Calculated properties

crystal, space group, case, functional, volume [Å³/atom]
Hg2Zn3S5, R3m, uniaxial [11-20] strain of +1%, DFT-PBEsol, 22